Simulation summary

Compound	Symmetry	System	Method	Surface formation energy [J/m²]
(100)-oriented ordered Ba₀.₈Ca₀.₂F₂ surface	I4/m	9.5 Å film	PET-MAD-S 1.6 (machine-learned potential)	1.00